cesium tetrafluoridobromate(III) (CsBrF₄) in I4/mcm was studied in DFT-HSE06, where its heat of formation equals -1.64 eV atom⁻¹.

Within r²SCAN+rVV10, triberyllium diphosphide (Be₃P₂) in P4₂/nmc is found to have a heat of formation of -0.33 eV atom⁻¹.